Computed values

DFT-LDA run on tetragonal La3Cr2N6 [I4/mmm, No. 139], compare: mixture finished: V0 (LDA) = 12.73 Å^3/atom, E_f (LDA) = -1.362 eV/atom, maximum atomic moment m_max within the LDA = 0.40 μB